| Crystal | Space group | Case | Method | Surface energy γ [J/m²] |
|---|---|---|---|---|
| Mo3N2(10-14) slab | R-3m | - | DFT (PBEsol) | 2.9 |
| Cd5TeSe4(1 0 0) slab | I-4m2 | - | DFT (r2SCAN) | 0.3 |
| Cd2PbAs4(0 0 1) slab | Pnma | - | DFT (r2SCAN) | 0.3 |
| NiRhSn4(1 0 0) slab | I422 | without spin polarization | DFT (r2SCAN) | 0.7 |